Calculated properties

orthorhombic CsRbSrH4 (space group Cmcm, orthorhombic) was studied in PET-OMat-S (machine-learned potential), where its lowest zone-center optical phonon frequency (negative if imaginary) equals -93.32 cm⁻¹. Within GGA-PBEsol, tetragonal FeZn2Ag (space group P4/mmm, tetragonal) is found to have a lowest zone-center optical phonon frequency (negative if imaginary) of 83.63 cm⁻¹. tetragonal ordered Sr0.2Ca0.8Ag (space group P4/mmm, tetragonal) was studied in PET-OMat-S (machine-learned potential), where its lowest zone-center optical phonon frequency (negative if imaginary) equals 32.23 cm⁻¹. Within PET-OMat-S+D3(BJ) (machine-learned potential), triclinic C23H11F5O2S2 (space group P-1, triclinic) (P = 1.5 GPa) is found to have a lowest zone-center optical phonon frequency (negative if imaginary) of -56.33 cm⁻¹. Within rVV10, WPtSe2Te2 (space group P-3m1) is found to have a lowest zone-center optical phonon frequency (negative if imaginary) of 23.48 cm⁻¹. Within rVV10, monoclinic C4H8N2S4 (space group C2/m, monoclinic) is found to have a lowest zone-center optical phonon frequency (negative if imaginary) of 39.47 cm⁻¹. BaSrPt2Ga3 (space group Cm) was studied in PET-OMat-S (machine-learned potential), where its lowest zone-center optical phonon frequency (negative if imaginary) equals 50.97 cm⁻¹. rhombohedral HfW3C2N2 (space group R-3m, rhombohedral) was studied in r²SCAN, where its lowest zone-center optical phonon frequency (negative if imaginary) equals -40.41 cm⁻¹.